low-cristobalite SiO2 (101) facet carrying trimethylsilyloxy groups at 2.4/nm² and OH at 2.4/nm², surface O atom (bonded to H and Si, and to Ga of the adsorbate; 3.4 Å below the adsorbate-free surface's top heavy atom) beside intact adsorbed GaMe3, at a coverage of 0.61/nm² by r2SCAN ΔSCF on r2SCAN+rVV10 geometries (remark: its lab check passed, but had no case like this; one of several forms of this termination) -> O 1s BE (vs. E_vac of the adsorbate-free surface, one-point calibration to experiment) 538.31 eV, binding energy offset of the oxygen 1s photoemission peak from the substrate's own peak 1.05 eV, initial-state contribution to the O 1s core-level shift relative to the substrate peak 0.92 eV, core-hole screening contribution to the O 1s BE shift relative to the substrate signal 0.13 eV